Mg5PdIn (P4/mmm) by HSEsol → computed band gap 0.0 eV